Relaxed structures from a DFT study of the reaction O-Ti(C5H5)(NMe2)2* + O3 → O-Ti(NMe2)2(C5H5O3)* (oxidant's insertion; following O-H* + TiCp(NMe2)3 → O-Ti(C5H5)(NMe2)2* + HNMe2; the grafted Ti is bonded to one O of the surface) on α-cristobalite SiO2(101) with 4.9 single silanols per nm²

They can include metastable forms and reference structures, such as a clean host or a free molecule. Learned potentials proposed many of the starting structures, and made any amorphous part.

A slab (C9H32N2O67Si32Ti), relaxed in r2SCAN+rVV10 with the first 40 atoms held:
143
Lattice="12.8567 0 0 -2.0524 12.6918 0 0 0 25" pbc="T T F"
H 7.08 2.814 6
H 3.353 5.987 6
H -0.375 9.16 6
H 8.755 12.333 6
H 1.73 0.184 6.474
H 10.859 3.357 6.474
H 7.132 6.53 6.474
H 3.405 9.703 6.474
O 5.86 1.102 7.332
O 2.133 4.275 7.332
O 11.262 7.448 7.332
O 7.535 10.621 7.332
Si 6.589 2.542 7.355
Si 2.862 5.715 7.355
Si -0.866 8.888 7.355
Si 8.264 12.061 7.355
Si 2.254 0.294 7.843
O 9.266 0.518 7.774
Si 11.383 3.467 7.843
O 5.539 3.691 7.774
Si 7.656 6.64 7.843
O 1.812 6.864 7.774
Si 3.929 9.813 7.843
O 10.942 10.037 7.774
O 0 2.816 7.898
O 9.129 5.989 7.898
O 5.402 9.162 7.898
O 1.675 12.335 7.898
Si 5.232 0.017 8.345
O 2.383 1.84 8.29
Si 1.505 3.19 8.345
O 11.512 5.013 8.29
Si 10.634 6.363 8.345
O 7.785 8.186 8.29
Si 6.907 9.536 8.345
O 4.058 11.358 8.29
O 7.806 2.577 8.414
O 4.078 5.75 8.414
O 0.351 8.923 8.414
O 9.48 12.096 8.414
Si 1.645 8.065 8.847
Si 10.778 11.239 8.844
Si 9.108 1.72 8.852
O 10.408 2.677 8.864
Si 5.376 4.893 8.861
O 6.682 5.844 8.865
O 2.953 9.014 8.867
O -0.774 12.192 8.865
O 1.545 3.863 9.808
O 10.652 7.005 9.825
O 6.977 10.151 9.83
O 5.244 0.61 9.854
O 1.391 7.484 10.332
O 10.56 10.655 10.33
O 8.937 1.146 10.352
O 5.182 4.349 10.375
O 0.143 2.144 11.177
Si 0.894 3.577 11.247
Si 4.651 0.359 11.337
O 9.23 5.341 11.264
Si 10.014 6.758 11.282
O 5.524 8.486 11.253
Si 6.322 9.894 11.275
O 1.808 11.644 11.363
O -0.151 4.745 11.626
O 9.003 7.961 11.649
O 5.31 11.117 11.57
O 3.636 1.562 11.71
Si 1.938 7.647 11.842
Si -1.754 10.859 11.837
Si 9.441 1.358 11.877
Si 5.67 4.53 11.914
O 3.416 7.017 11.938
O -0.303 10.185 12.007
O 10.924 0.757 12.101
O 7.148 3.918 12.113
O -1.601 12.428 12.205
Si 12.476 1.116 12.32
O 9.536 2.922 12.261
Si 4.915 7.459 12.349
O 2.067 9.193 12.287
O 5.838 0.369 12.441
O 2.064 3.592 12.359
Si 8.691 4.293 12.382
O 5.766 6.082 12.359
O 11.196 6.768 12.385
O 7.465 9.909 12.418
Si 1.217 10.564 12.419
O 8.417 0.558 12.834
Si 3.365 2.736 12.789
Si -0.361 5.886 12.757
O 0.931 6.855 12.836
Si 8.817 9.098 12.792
O 10.058 10.135 12.834
Si 5.13 12.208 12.753
O 4.65 3.712 12.874
O -0.145 1.814 13.778
O 5.023 8.251 13.764
O 8.856 4.952 13.861
O 1.312 11.139 13.918
H 0.782 1.896 14.052
H 5.079 10.457 14.1
O 2.913 2.109 14.228
H 9.761 5.051 14.184
O -0.713 5.2 14.192
O 4.995 11.419 14.167
O 8.74 8.451 14.275
H -0.347 4.325 14.358
H 8.258 7.624 14.373
H 3.319 1.308 14.585
H 4.835 7.739 14.582
H 2.595 8.543 14.666
H 10.66 11.63 14.749
O 3.114 5.867 14.792
H -0.689 12.548 14.854
H 5.464 0 15.356
C -1.412 11.969 15.432
C 2.354 8.921 15.645
Ti 1.089 10.926 15.755
O 3.779 5.826 15.88
H 10.372 9.633 15.93
H 5.01 1.59 16.015
H 4.018 10.347 16.048
O 4.64 6.784 16.064
H 0.404 7.948 16.076
N -0.773 10.836 16.089
C 4.997 0.507 16.2
H -1.87 12.645 16.166
N 3.645 0.031 16.412
C 1.188 8.623 16.387
C 3.103 9.874 16.372
C 11.088 9.975 16.687
H 5.624 0.331 17.089
H -1.317 9.102 17.149
H 2.885 1.808 17.232
C 2.977 0.741 17.476
H 10.52 10.519 17.454
H 1.982 0.333 17.649
C 1.23 9.382 17.582
C 2.414 10.149 17.575
H 2.726 10.843 18.34
H 3.548 0.675 18.415
H 0.481 9.397 18.359

A slab (C9H32N2O64Si32Ti), relaxed in r2SCAN+rVV10 with the first 40 atoms held:
140
Lattice="12.8567 0 0 -2.0524 12.6918 0 0 0 25" pbc="T T F"
H 7.08 2.814 6
H 3.353 5.987 6
H -0.375 9.16 6
H 8.755 12.333 6
H 1.73 0.184 6.474
H 10.859 3.357 6.474
H 7.132 6.53 6.474
H 3.405 9.703 6.474
O 5.86 1.102 7.332
O 2.133 4.275 7.332
O 11.262 7.448 7.332
O 7.535 10.621 7.332
Si 6.589 2.542 7.355
Si 2.862 5.715 7.355
Si -0.866 8.888 7.355
Si 8.264 12.061 7.355
Si 2.254 0.294 7.843
O 9.266 0.518 7.774
Si 11.383 3.467 7.843
O 5.539 3.691 7.774
Si 7.656 6.64 7.843
O 1.812 6.864 7.774
Si 3.929 9.813 7.843
O 10.942 10.037 7.774
O 0 2.816 7.898
O 9.129 5.989 7.898
O 5.402 9.162 7.898
O 1.675 12.335 7.898
Si 5.232 0.017 8.345
O 2.383 1.84 8.29
Si 1.505 3.19 8.345
O 11.512 5.013 8.29
Si 10.634 6.363 8.345
O 7.785 8.186 8.29
Si 6.907 9.536 8.345
O 4.058 11.358 8.29
O 7.806 2.577 8.414
O 4.078 5.75 8.414
O 0.351 8.923 8.414
O 9.48 12.096 8.414
Si 9.108 1.722 8.849
Si 10.778 11.238 8.849
O 10.408 2.678 8.864
Si 5.375 4.891 8.861
O 6.68 5.845 8.864
Si 1.649 8.065 8.855
O 2.955 9.017 8.865
O -0.774 12.19 8.865
O 1.542 3.877 9.796
O 10.663 7.005 9.824
O 6.961 10.163 9.825
O 5.219 0.613 9.852
O 10.552 10.662 10.34
O 8.931 1.157 10.351
O 5.183 4.336 10.372
O 1.439 7.502 10.356
O 0.134 2.153 11.156
Si 0.879 3.592 11.229
O 9.174 5.359 11.227
O 5.474 8.504 11.223
Si 4.607 0.381 11.334
Si 9.986 6.76 11.26
Si 6.271 9.917 11.253
O 1.757 11.667 11.366
O 5.267 11.143 11.547
O -0.182 4.761 11.578
O 8.987 7.98 11.601
O 3.608 1.596 11.705
Si 9.42 1.384 11.878
Si 5.643 4.529 11.917
Si 1.906 7.687 11.896
Si 11.057 10.87 11.863
O 10.902 0.798 12.119
O 3.388 7.086 12.111
O -0.349 10.211 12.068
O 7.124 3.934 12.157
O -1.658 12.44 12.229
Si 12.458 1.152 12.32
O 9.513 2.951 12.26
O 2.044 3.633 12.338
O 5.758 6.098 12.307
O 2.011 9.232 12.339
O 5.808 0.393 12.424
Si 8.67 4.321 12.373
O 11.141 6.752 12.395
Si 4.927 7.479 12.36
O 7.409 9.924 12.403
Si 1.173 10.616 12.462
Si -0.4 5.872 12.736
Si 5.099 12.239 12.732
O 8.388 0.585 12.824
Si 3.322 2.749 12.811
O 0.874 6.863 12.837
Si 8.749 9.092 12.754
O 9.996 10.121 12.839
O 4.61 3.738 12.881
O -0.146 1.897 13.753
O 8.908 5.02 13.831
O 5.1 8.215 13.813
O 1.299 11.227 13.933
H 0.788 1.971 14.023
O -0.743 5.129 14.147
H 4.883 10.496 14.084
O 5.002 11.452 14.15
O 2.815 2.151 14.219
H -0.444 4.215 14.234
H 9.818 4.978 14.157
H 5.99 8.201 14.187
O 8.457 8.357 14.179
H 8.727 7.434 14.254
H 1.373 0.014 14.781
H 3.184 1.423 14.817
H 10.718 11.714 14.779
H 2.81 8.861 14.968
H 5.553 0.344 15.219
C -1.374 12.163 15.423
H 5.143 1.961 15.812
Ti 1.165 11.271 15.799
C 2.528 9.336 15.895
C 5.068 0.887 16.03
H 0.182 0.201 16.076
N 3.669 0.488 16.15
H 10.488 9.9 16.206
H 4.123 10.868 16.17
N -0.682 11.143 16.195
H 0.621 8.324 16.412
C 3.228 10.388 16.531
C 1.375 9.058 16.657
C -1.634 10.321 16.904
H 5.631 0.7 16.955
H 3.066 2.292 17.06
C 3.034 1.21 17.244
H 1.991 0.912 17.352
H -1.148 9.5 17.423
H 10.666 10.916 17.641
C 2.512 10.751 17.694
C 1.369 9.933 17.773
H 3.543 1.026 18.202
H 2.777 11.54 18.381
H 0.613 9.99 18.539

A slab (C9H32N2O67Si32Ti), relaxed in r2SCAN+rVV10 with the first 40 atoms held:
143
Lattice="12.8567 0 0 -2.0524 12.6918 0 0 0 25" pbc="T T F"
H 7.08 2.814 6
H 3.353 5.987 6
H -0.375 9.16 6
H 8.755 12.333 6
H 1.73 0.184 6.474
H 10.859 3.357 6.474
H 7.132 6.53 6.474
H 3.405 9.703 6.474
O 5.86 1.102 7.332
O 2.133 4.275 7.332
O 11.262 7.448 7.332
O 7.535 10.621 7.332
Si 6.589 2.542 7.355
Si 2.862 5.715 7.355
Si -0.866 8.888 7.355
Si 8.264 12.061 7.355
Si 2.254 0.294 7.843
O 9.266 0.518 7.774
Si 11.383 3.467 7.843
O 5.539 3.691 7.774
Si 7.656 6.64 7.843
O 1.812 6.864 7.774
Si 3.929 9.813 7.843
O 10.942 10.037 7.774
O 0 2.816 7.898
O 9.129 5.989 7.898
O 5.402 9.162 7.898
O 1.675 12.335 7.898
Si 5.232 0.017 8.345
O 2.383 1.84 8.29
Si 1.505 3.19 8.345
O 11.512 5.013 8.29
Si 10.634 6.363 8.345
O 7.785 8.186 8.29
Si 6.907 9.536 8.345
O 4.058 11.358 8.29
O 7.806 2.577 8.414
O 4.078 5.75 8.414
O 0.351 8.923 8.414
O 9.48 12.096 8.414
Si 10.775 11.24 8.842
Si 9.108 1.719 8.852
O 10.408 2.677 8.863
Si 5.376 4.89 8.853
O 6.679 5.846 8.865
Si 1.652 8.065 8.856
O 2.952 9.023 8.864
O -0.772 12.187 8.866
O 5.246 0.631 9.842
O 1.547 3.853 9.809
O 10.642 6.998 9.83
O 6.931 10.183 9.821
O 8.948 1.133 10.348
O 5.178 4.299 10.344
O 10.519 10.673 10.328
O 1.484 7.495 10.363
O 0.146 2.151 11.215
O 5.501 8.505 11.237
Si 4.638 0.394 11.317
Si 0.895 3.587 11.252
O 9.224 5.357 11.303
Si 10.013 6.769 11.298
Si 6.282 9.926 11.269
O 1.803 11.67 11.331
O -0.142 4.77 11.599
O 5.264 11.125 11.629
O 3.612 1.59 11.677
O 9.018 7.986 11.662
Si 11.083 10.861 11.828
Si 9.449 1.354 11.875
Si 5.697 4.497 11.867
Si 1.962 7.682 11.9
O -0.319 10.177 11.928
O 10.929 0.745 12.115
O 7.163 3.865 12.069
O 9.565 2.92 12.236
O 5.822 6.066 12.225
O 3.444 7.095 12.151
O -1.596 12.418 12.229
Si 12.479 1.108 12.346
O 2.047 9.239 12.324
O 5.819 0.43 12.421
O 2.069 3.625 12.361
Si 8.692 4.272 12.391
O 11.204 6.774 12.393
Si 5.004 7.446 12.364
O 7.446 9.943 12.387
Si 1.176 10.601 12.371
O 8.41 0.57 12.829
Si 3.372 2.759 12.77
O 4.658 3.735 12.849
Si -0.356 5.885 12.759
O 0.926 6.876 12.85
Si 8.784 9.131 12.788
O 10.063 10.127 12.843
Si 5.091 12.258 12.781
O -0.135 1.786 13.813
O 5.264 8.102 13.836
O 8.789 4.87 13.891
O 1.179 11.214 13.86
H 0.796 1.857 14.078
O 2.941 2.145 14.214
H -0.421 4.218 14.248
O -0.653 5.15 14.177
H 6.166 8.03 14.177
O 4.877 11.563 14.231
H 9.657 5.079 14.255
O 8.475 8.52 14.253
H 5.042 10.616 14.28
H 3.324 1.343 14.597
H 2.914 9.118 14.719
H 9.257 8.243 14.759
H 0.055 8.295 14.968
O 10.993 7.821 15.35
H -1.662 10.5 15.282
C -0.682 8.569 15.728
Ti 0.925 11.143 15.67
C 3.08 9.097 15.795
C -0.907 10.06 15.941
H 4.134 9.334 15.982
H 0.821 0.367 16.071
H 2.912 8.07 16.148
H 1.658 1.895 16.37
N 2.884 0.179 16.474
N 2.21 10.035 16.471
O 10.511 7.222 16.619
C 1.605 0.841 16.668
H 4.088 1.854 16.909
H 4.907 0.29 17.033
C -0.351 8.001 17.147
C 3.963 0.808 17.215
O 11.717 6.809 17.223
H 0.678 7.65 17.259
C -1.129 10.19 17.395
H 1.294 0.806 17.722
C 2.464 10.124 17.894
H -1.499 11.099 17.856
C -0.767 9.093 18.079
H 3.502 10.424 18.089
H 3.767 0.802 18.297
H 2.294 9.155 18.384
H 1.799 10.849 18.368
H -0.77 8.971 19.153

A slab (C9H32N2O67Si32Ti), relaxed in r2SCAN+rVV10 with the first 40 atoms held:
143
Lattice="12.8567 0 0 -2.0524 12.6918 0 0 0 25" pbc="T T F"
H 7.08 2.814 6
H 3.353 5.987 6
H -0.375 9.16 6
H 8.755 12.333 6
H 1.73 0.184 6.474
H 10.859 3.357 6.474
H 7.132 6.53 6.474
H 3.405 9.703 6.474
O 5.86 1.102 7.332
O 2.133 4.275 7.332
O 11.262 7.448 7.332
O 7.535 10.621 7.332
Si 6.589 2.542 7.355
Si 2.862 5.715 7.355
Si -0.866 8.888 7.355
Si 8.264 12.061 7.355
Si 2.254 0.294 7.843
O 9.266 0.518 7.774
Si 11.383 3.467 7.843
O 5.539 3.691 7.774
Si 7.656 6.64 7.843
O 1.812 6.864 7.774
Si 3.929 9.813 7.843
O 10.942 10.037 7.774
O 0 2.816 7.898
O 9.129 5.989 7.898
O 5.402 9.162 7.898
O 1.675 12.335 7.898
Si 5.232 0.017 8.345
O 2.383 1.84 8.29
Si 1.505 3.19 8.345
O 11.512 5.013 8.29
Si 10.634 6.363 8.345
O 7.785 8.186 8.29
Si 6.907 9.536 8.345
O 4.058 11.358 8.29
O 7.806 2.577 8.414
O 4.078 5.75 8.414
O 0.351 8.923 8.414
O 9.48 12.096 8.414
Si 10.775 11.238 8.847
Si 9.108 1.719 8.853
O 10.407 2.678 8.863
Si 5.377 4.891 8.857
O 6.68 5.846 8.864
Si 1.651 8.065 8.854
O 2.953 9.02 8.864
O -0.774 12.189 8.866
O 5.241 0.646 9.837
O 1.518 3.848 9.812
O 10.662 7.003 9.825
O 6.939 10.181 9.818
O 10.53 10.663 10.335
O 8.946 1.143 10.353
O 5.187 4.323 10.361
O 1.47 7.489 10.355
O 0.12 2.148 11.243
O 9.212 5.339 11.241
O 5.494 8.5 11.222
Si 4.602 0.396 11.301
Si 0.87 3.585 11.259
Si 9.994 6.756 11.267
Si 6.268 9.924 11.255
O 1.748 11.681 11.256
O -0.168 4.773 11.612
O 8.974 7.959 11.606
O 5.242 11.122 11.588
O 3.597 1.605 11.679
Si 9.422 1.357 11.889
Si 5.67 4.523 11.896
Si 1.938 7.699 11.891
Si 11.053 10.846 11.853
O -0.34 10.189 12.002
O 7.146 3.918 12.13
O 10.898 0.761 12.156
O 3.416 7.105 12.15
O 9.528 2.924 12.263
O 5.785 6.089 12.278
O 2.038 9.26 12.285
O -1.654 12.403 12.254
O 5.774 0.387 12.418
Si 12.455 1.109 12.382
O 2.053 3.641 12.353
Si 8.691 4.297 12.376
O 11.155 6.776 12.397
Si 4.967 7.475 12.37
O 7.429 9.952 12.379
Si 1.178 10.628 12.352
Si 8.74 9.085 12.748
O 8.362 0.574 12.821
Si 3.343 2.762 12.787
Si -0.383 5.906 12.751
O 0.892 6.898 12.837
O 10.024 10.068 12.835
Si 5.064 12.236 12.755
O 4.637 3.736 12.863
O -0.136 1.783 13.843
O 8.906 4.979 13.842
O 5.202 8.188 13.822
O 1.297 11.29 13.807
H 0.797 1.833 14.109
H 6.119 8.199 14.135
O 2.88 2.159 14.213
H 9.807 4.933 14.189
O -0.727 5.201 14.18
O 8.365 8.377 14.165
H 4.841 10.545 14.197
O 4.911 11.507 14.197
H -0.349 4.33 14.345
H 8.775 7.533 14.377
H -1.112 9.529 14.697
H 3.359 1.488 14.759
H 1.8 8.722 15.117
H 5.933 0.444 15.49
H 3.503 8.522 15.569
Ti 1.447 11.484 15.625
H 5.34 2.101 15.738
C -0.877 9.66 15.748
C 2.516 8.827 15.935
H -1.114 11.81 16.016
C 5.323 1.076 16.135
N 3.959 0.564 16.214
C -0.481 10.963 16.315
N 2.538 10.191 16.435
H -1.051 7.622 16.452
C -0.86 8.668 16.648
H 2.208 8.129 16.725
H 3.083 2.345 16.939
H 5.79 1.099 17.128
H 4.54 10.196 17.103
H 2.14 0.884 17.246
C 3.155 1.282 17.199
C 3.526 10.398 17.472
C -0.429 10.738 17.829
H 3.497 11.425 17.837
C -0.567 9.186 18.017
H 3.599 1.209 18.2
H 3.341 9.727 18.322
H 0.448 11.149 18.338
H 0.275 8.716 18.531
O 10.368 10.168 18.546
O -1.534 11.267 18.563
O 11.196 9.07 18.94

A slab (C9H32N2O67Si32Ti), relaxed in r2SCAN+rVV10 with the first 40 atoms held:
143
Lattice="12.8567 0 0 -2.0524 12.6918 0 0 0 25" pbc="T T F"
H 7.08 2.814 6
H 3.353 5.987 6
H -0.375 9.16 6
H 8.755 12.333 6
H 1.73 0.184 6.474
H 10.859 3.357 6.474
H 7.132 6.53 6.474
H 3.405 9.703 6.474
O 5.86 1.102 7.332
O 2.133 4.275 7.332
O 11.262 7.448 7.332
O 7.535 10.621 7.332
Si 6.589 2.542 7.355
Si 2.862 5.715 7.355
Si -0.866 8.888 7.355
Si 8.264 12.061 7.355
Si 2.254 0.294 7.843
O 9.266 0.518 7.774
Si 11.383 3.467 7.843
O 5.539 3.691 7.774
Si 7.656 6.64 7.843
O 1.812 6.864 7.774
Si 3.929 9.813 7.843
O 10.942 10.037 7.774
O 0 2.816 7.898
O 9.129 5.989 7.898
O 5.402 9.162 7.898
O 1.675 12.335 7.898
Si 5.232 0.017 8.345
O 2.383 1.84 8.29
Si 1.505 3.19 8.345
O 11.512 5.013 8.29
Si 10.634 6.363 8.345
O 7.785 8.186 8.29
Si 6.907 9.536 8.345
O 4.058 11.358 8.29
O 7.806 2.577 8.414
O 4.078 5.75 8.414
O 0.351 8.923 8.414
O 9.48 12.096 8.414
Si 9.11 1.72 8.849
Si 10.778 11.241 8.839
O 10.408 2.679 8.863
Si 5.376 4.892 8.859
O 6.68 5.845 8.864
Si 1.647 8.066 8.855
O 2.954 9.017 8.865
O -0.773 12.191 8.865
O 1.532 3.859 9.806
O 10.635 7.006 9.827
O 6.982 10.147 9.829
O 5.232 0.595 9.863
O 8.956 1.135 10.345
O 10.549 10.661 10.321
O 5.176 4.334 10.366
O 1.425 7.518 10.36
O 0.151 2.137 11.216
Si 0.887 3.58 11.249
O 5.49 8.488 11.233
Si 4.633 0.36 11.348
O 9.211 5.342 11.265
Si 9.989 6.76 11.284
Si 6.294 9.893 11.256
O 1.773 11.649 11.381
O 5.295 11.132 11.525
O -0.168 4.746 11.606
O 3.639 1.577 11.722
O 8.97 7.956 11.656
Si 11.073 10.853 11.832
Si 9.453 1.36 11.871
Si 5.67 4.526 11.9
Si 1.918 7.668 11.895
O -0.338 10.163 12.008
O 10.93 0.76 12.128
O 7.142 3.901 12.1
O 3.395 7.038 12.053
O 9.541 2.925 12.242
O -1.605 12.409 12.233
O 2.071 3.624 12.341
O 5.77 6.088 12.309
Si 12.486 1.106 12.358
Si 8.682 4.285 12.38
O 11.172 6.765 12.386
Si 4.922 7.463 12.356
O 2.032 9.212 12.369
O 7.41 9.897 12.424
Si 1.166 10.579 12.437
O 5.819 0.343 12.458
Si 5.134 12.207 12.724
O 8.409 0.567 12.811
Si 3.358 2.758 12.797
Si -0.39 5.873 12.752
O 0.897 6.849 12.844
Si 8.772 9.099 12.794
O 10.012 10.129 12.802
O 4.647 3.733 12.875
O -0.119 1.778 13.824
O 5.116 8.241 13.771
O 8.826 4.917 13.866
O 1.199 11.191 13.93
H 0.812 1.834 14.098
H 5.315 10.46 14.074
O 5.046 11.388 14.127
O 2.88 2.174 14.229
H 9.721 5.083 14.188
O -0.738 5.153 14.17
H -0.427 4.249 14.291
O 8.702 8.499 14.293
H 7.988 7.891 14.501
H 4.571 7.993 14.546
H -1.461 10.368 14.736
H 3.361 1.515 14.785
H 3.342 9.915 15.007
H 10.22 11.522 15.376
H 3.578 12.395 15.38
H 5.709 1.449 15.617
C 11.021 10.825 15.651
Ti 0.976 11.609 15.702
O 3.402 8.117 15.892
C 3.202 9.541 16.022
C 5.34 0.511 16.054
N 3.895 0.544 16.236
H 10.586 10.027 16.264
N -0.765 11.498 16.359
H 1.121 9.167 16.616
H 5.047 10.692 16.593
C 1.892 9.939 16.691
H 3.878 2.543 16.894
H 5.851 0.35 17.013
C 4.336 9.978 17.012
O 4.109 7.763 17.13
H 2.398 1.642 17.225
C 3.485 1.563 17.189
O 5.109 8.772 17.178
H 0.138 0.038 17.628
C -1.14 11.954 17.681
C 2.275 10.334 18.056
H 3.863 1.34 18.195
C 3.602 10.427 18.232
H -0.282 12.369 18.214
H -1.537 11.121 18.275
H 1.544 10.563 18.825
H 4.112 10.748 19.13

A slab (C9H32N2O67Si32Ti), relaxed in r2SCAN+rVV10 with the first 40 atoms held:
143
Lattice="12.8567 0 0 -2.0524 12.6918 0 0 0 25" pbc="T T F"
H 7.08 2.814 6
H 3.353 5.987 6
H -0.375 9.16 6
H 8.755 12.333 6
H 1.73 0.184 6.474
H 10.859 3.357 6.474
H 7.132 6.53 6.474
H 3.405 9.703 6.474
O 5.86 1.102 7.332
O 2.133 4.275 7.332
O 11.262 7.448 7.332
O 7.535 10.621 7.332
Si 6.589 2.542 7.355
Si 2.862 5.715 7.355
Si -0.866 8.888 7.355
Si 8.264 12.061 7.355
Si 2.254 0.294 7.843
O 9.266 0.518 7.774
Si 11.383 3.467 7.843
O 5.539 3.691 7.774
Si 7.656 6.64 7.843
O 1.812 6.864 7.774
Si 3.929 9.813 7.843
O 10.942 10.037 7.774
O 0 2.816 7.898
O 9.129 5.989 7.898
O 5.402 9.162 7.898
O 1.675 12.335 7.898
Si 5.232 0.017 8.345
O 2.383 1.84 8.29
Si 1.505 3.19 8.345
O 11.512 5.013 8.29
Si 10.634 6.363 8.345
O 7.785 8.186 8.29
Si 6.907 9.536 8.345
O 4.058 11.358 8.29
O 7.806 2.577 8.414
O 4.078 5.75 8.414
O 0.351 8.923 8.414
O 9.48 12.096 8.414
Si 10.779 11.241 8.844
Si 9.11 1.72 8.85
O 10.407 2.68 8.863
Si 5.374 4.888 8.854
O 6.678 5.844 8.866
Si 1.65 8.064 8.851
O 2.953 9.02 8.866
O -0.772 12.192 8.865
O 5.238 0.634 9.844
O 1.53 3.879 9.794
O 10.646 6.999 9.831
O 6.934 10.165 9.829
O 8.964 1.135 10.347
O 5.164 4.287 10.342
O 1.458 7.482 10.348
O 10.567 10.676 10.339
O 0.173 2.156 11.216
Si 0.898 3.604 11.241
Si 4.64 0.387 11.326
O 9.218 5.364 11.298
Si 10.01 6.774 11.296
O 5.511 8.499 11.271
Si 6.292 9.919 11.284
O 1.818 11.655 11.326
O -0.16 4.766 11.608
O 5.284 11.13 11.63
O 3.604 1.569 11.711
O 9.013 7.991 11.655
Si -1.744 10.875 11.846
Si 9.472 1.364 11.869
Si 5.686 4.473 11.865
Si 1.965 7.657 11.874
O 7.159 3.845 12.043
O -0.293 10.193 12.008
O 10.952 0.766 12.122
O 3.437 7.029 12.086
O 9.573 2.933 12.231
O 5.81 6.038 12.233
O -1.578 12.433 12.243
O 2.098 3.674 12.312
O 2.079 9.209 12.301
O 5.83 0.421 12.424
Si 12.504 1.126 12.358
Si 8.679 4.272 12.373
O 11.197 6.78 12.4
Si 4.986 7.419 12.357
O 7.459 9.95 12.401
Si 1.231 10.584 12.389
O 8.436 0.575 12.821
Si 3.351 2.762 12.779
Si -0.359 5.89 12.757
O 0.931 6.87 12.845
Si 8.801 9.135 12.787
O 10.064 10.143 12.834
Si 5.113 12.267 12.774
O 4.668 3.7 12.864
O -0.107 1.817 13.818
O 5.274 8.107 13.795
O 8.753 4.875 13.876
O 1.364 11.181 13.878
H 0.831 1.919 14.062
O 2.818 2.208 14.204
H 9.62 5.116 14.221
O -0.656 5.175 14.188
O 4.883 11.606 14.235
H -0.445 4.237 14.257
O 8.678 8.524 14.281
H 7.854 8.069 14.486
H 5.385 10.827 14.497
H 4.976 7.689 14.624
H 3.165 1.459 14.743
H 11.116 9.316 14.766
H 3.232 9.83 14.821
H 2.531 7.481 14.977
H -0.047 9.072 15.218
H 9.996 11.362 15.345
H 5.412 0.081 15.521
C -1.01 9.47 15.561
Ti 0.865 11.421 15.628
C 3.188 9.453 15.842
H 5.084 1.78 15.894
C 2.845 7.931 15.924
N -0.896 10.885 15.903
N 3.459 0.462 16.231
C 4.891 0.747 16.212
O 4.132 7.321 16.19
C 10.69 11.518 16.179
O 4.556 9.518 16.29
H 10.813 12.593 16.317
H -1.3 8.874 16.434
C 2.183 10.144 16.763
H 2.791 2.342 16.917
C 1.864 7.829 17.038
O 4.742 8.297 17.053
H 10.23 11.1 17.083
H 5.33 0.614 17.209
H 1.677 1.002 17.215
C 2.732 1.281 17.188
H 1.467 6.883 17.379
H 2.658 10.907 17.392
C 1.555 9.044 17.512
H 3.143 1.165 18.198
H 0.865 9.218 18.331
